{"compound": "WSiGe", "space_group": "P3212", "method": "PET-OMat-S (machine-learned potential)", "polycrystalline shear modulus in the Voigt-Reuss-Hill approximation [GPa]": 105.8, "VRH Young's modulus [GPa]": 267.2, "elastic constant C11 [GPa]": 330.1, "elastic constant C12 [GPa]": 76.74, "elastic constant C13 [GPa]": 142.6, "elastic constant C33 [GPa]": 312.9}
{"compound": "Li2Cd2PSb", "space_group": "R3m", "method": "SevenNet-0 (machine-learned potential)", "polycrystalline shear modulus in the Voigt-Reuss-Hill approximation [GPa]": 15.40, "VRH Young's modulus [GPa]": 41.06, "elastic constant C11 [GPa]": 56.49, "elastic constant C12 [GPa]": 30.81, "elastic constant C13 [GPa]": 31.10, "elastic constant C33 [GPa]": 73.24}
{"compound": "Ta-Ti-Mo compound Ta2TiMo9", "space_group": "Immm", "method": "PET-OMat-S (machine-learned potential)", "polycrystalline shear modulus in the Voigt-Reuss-Hill approximation [GPa]": 86.96, "VRH Young's modulus [GPa]": 231.6, "max. Γ phonon freq. (computed cell) [cm-1]": 269.0, "formation energy referenced to the Immm phases of TiMo3 and TaMo3 [meV per atom]": -2.777, "polycrystalline Poisson's ratio ν (Hill average)": 0.332, "polycrystalline longitudinal elastic wave velocity vl [km s⁻¹]": 5.623}
{"compound": "K2SnHfTe2Se2", "space_group": "P2/m", "method": "SevenNet-l3i5 (machine-learned potential)", "polycrystalline shear modulus in the Voigt-Reuss-Hill approximation [GPa]": 13.97, "VRH Young's modulus [GPa]": 35.84, "max. Γ phonon freq. (computed cell) [cm-1]": 151.1, "formation energy referenced to the P2/m phases of K2SnHfSe4 and K2SnHfTe4 [meV per atom]": 12.49, "polycrystalline Poisson's ratio ν (Hill average)": 0.283, "polycrystalline longitudinal elastic wave velocity vl [km s⁻¹]": 3.009}
{"compound": "MgCdZn2Se4 (magnesium cadmium zinc selenide)", "space_group": "I-42m", "method": "CAM-B3LYP", "polycrystalline shear modulus in the Voigt-Reuss-Hill approximation [GPa]": 24.98, "VRH Young's modulus [GPa]": 65.48, "elastic constant C11 [GPa]": 77.21, "elastic constant C12 [GPa]": 46.87, "elastic constant C13 [GPa]": 47.23, "elastic constant C33 [GPa]": 81.16}
{"compound": "WTi5C3N3", "space_group": "P4mm", "method": "PET-MAD-S 1.6 (machine-learned potential)", "polycrystalline shear modulus in the Voigt-Reuss-Hill approximation [GPa]": 158.3, "VRH Young's modulus [GPa]": 398.1, "elastic constant C11 [GPa]": 489.2, "elastic constant C12 [GPa]": 223.5, "elastic constant C13 [GPa]": 124.2, "elastic constant C33 [GPa]": 537.8}
{"compound": "Au4Se4BrCl3", "space_group": "P1", "method": "PET-OMAD-S+D3(BJ) (machine-learned potential)", "polycrystalline shear modulus in the Voigt-Reuss-Hill approximation [GPa]": 10.07, "VRH Young's modulus [GPa]": 26.90, "max. Γ phonon freq. (computed cell) [cm-1]": 340.4, "formation energy referenced to the P-1 phases of AuSeCl and AuSeBr [meV per atom]": 0.924, "polycrystalline Poisson's ratio ν (Hill average)": 0.336, "polycrystalline longitudinal elastic wave velocity vl [km s⁻¹]": 2.352}
{"compound": "Cd6Se3STe2", "space_group": "C2", "method": "Stillinger-Weber (force field)", "polycrystalline shear modulus in the Voigt-Reuss-Hill approximation [GPa]": 26.83, "VRH Young's modulus [GPa]": 68.18, "max. Γ phonon freq. (computed cell) [cm-1]": 341.6, "formation energy referenced to the I-4m2 phases of Cd3Se2Te and Cd3S2Te [meV per atom]": 1.267, "polycrystalline Poisson's ratio ν (Hill average)": 0.271, "polycrystalline longitudinal elastic wave velocity vl [km s⁻¹]": 3.872}
{"compound": "Cd2HgZnTe4 (cadmium mercury zinc telluride)", "space_group": "P3m1", "method": "Stillinger-Weber (force field)", "polycrystalline shear modulus in the Voigt-Reuss-Hill approximation [GPa]": 18.61, "VRH Young's modulus [GPa]": 49.14, "elastic constant C11 [GPa]": 75.05, "elastic constant C12 [GPa]": 34.72, "elastic constant C13 [GPa]": 30.00, "elastic constant C33 [GPa]": 71.69}
{"compound": "Ti-Al-Cu compound Ti2AlCu", "space_group": "P4/mmm", "method": "MACE-MPA-0 (machine-learned potential)", "remark": "doubtful: the cell is unstable against strain in DFT", "polycrystalline shear modulus in the Voigt-Reuss-Hill approximation [GPa]": 51.51, "VRH Young's modulus [GPa]": 134.8, "elastic constant C11 [GPa]": 150.1, "elastic constant C12 [GPa]": 90.19, "elastic constant C13 [GPa]": 103.3, "elastic constant C33 [GPa]": 167.4}
{"compound": "V-Ir-Sn compound VIrSn", "space_group": "F-43m", "method": "DFT (PBEsol)", "polycrystalline shear modulus in the Voigt-Reuss-Hill approximation [GPa]": 53.66, "VRH Young's modulus [GPa]": 146.6, "elastic constant C11 [GPa]": 254.8, "elastic constant C12 [GPa]": 145.6, "elastic constant C44 [GPa]": 53.02}
{"compound": "Ba2CaScSb2 (barium calcium scandium antimonide)", "space_group": "P-4m2", "method": "PET-MAD-S 1.6 (machine-learned potential)", "polycrystalline shear modulus in the Voigt-Reuss-Hill approximation [GPa]": 19.67, "VRH Young's modulus [GPa]": 49.88, "elastic constant C11 [GPa]": 59.11, "elastic constant C12 [GPa]": 25.66, "elastic constant C13 [GPa]": 23.94, "elastic constant C33 [GPa]": 57.53}